Formula; Space group; Case; Theory; Remark; Result
corundum (Al₂O₃); -; Si-Zn pair (Si_Al–Zn_Al), charge +1, spin 1/2, about C1 symmetry, nucleus: O with 3 Al at 1.84 to 1.95 Å and 1 Zn at 1.92 Å, 2.7 Å from the atom with the most spin; r2SCAN on HSE06 geometries; in a test radical the isotropic part was over 25% off the all-electron value; "¹⁷O isotropic hyperfine coupling constant -27.9 MHz; anisotropic ¹⁷O hyperfine coupling constant b (A∥ = a + 2b) -25.1 MHz"
o-HfO₂; Pca2₁, orthorhombic; Mg-Si pair (Mg_Hf–Si_Hf), charge -1, spin 1/2, about C1 symmetry, nucleus: O with 1 Si at 1.75 Å and 1 Hf at 2.44 Å, with the most spin; r2SCAN on HSE06 geometries; "this charge is never the stable one; the electron may be partly the host's own; in a test radical the isotropic part was over 25% off the all-electron value"; "¹⁷O isotropic hyperfine coupling constant -91.6 MHz; anisotropic ¹⁷O hyperfine coupling constant b (A∥ = a + 2b) -110 MHz"
monoclinic ZrO₂; P2₁/c, monoclinic; Cr on the Zr site (Cr_Zr), charge 0, spin 1, about C1 symmetry, nucleus: O with 1 Cr at 1.79 Å and 2 Zr at 2.25 to 2.27 Å, 1.79 Å from the atom with the most spin; HSE06; -; "¹⁷O isotropic hyperfine coupling constant 6.57 MHz; anisotropic ¹⁷O hyperfine coupling constant b (A∥ = a + 2b) -7.41 MHz; nuclear quadrupole coupling constant of ¹⁷O 3.47 MHz; nuclear quadrupole coupling asymmetry η 0.87; net unpaired spin inside the atomic Voronoi polyhedron -0.061 electrons; atomic s spin population ρ_s (PAW sphere) -0.002 electrons"
HfZrO4; Pc; Al on Zr's site next to N on O's site, polar orthorhombic phase, Hf and Zr in alternate (001) planes, charge +3, spin 1/2, on the O site with 1 Hf and 2 Zr at a mean 2.11 Å, about C1 symmetry, nucleus: O with 1 N at 1.32 Å, 1 Zr at 2.17 Å and 1 Hf at 2.51 Å, 1.32 Å from the atom with the most spin; PBEsol on HSE06 geometries; -; "¹⁷O isotropic hyperfine coupling constant -9.92 MHz; anisotropic ¹⁷O hyperfine coupling constant b (A∥ = a + 2b) -39.3 MHz; nuclear quadrupole coupling constant of ¹⁷O -10.7 MHz; net unpaired spin inside the atomic Voronoi polyhedron 0.231 electrons"